{"formula": "(0001) face of beta-Si3N4 carrying 6.0 OH and 6.0 NH groups per square nanometer", "case": "etch step (*N)Si(OH)3 + H2O(g) → *NH + Si(OH)4(g) (H2O breaking the last Si-N back bond, with a neighbouring group of the surface as the proton's relay; once the site has reacted with 2 H2O), A_cell = 1.50 nm²", "xc": "r²SCAN+rVV10", "remark": "the reference surface relaxed to a lower form; the surface is metastable, as it has a lower form", "length of the new N-H bond in the product (shorter of two) [Å]": 1.01, "length of the new N-H bond in the product (longer of two) [Å]": 1.01}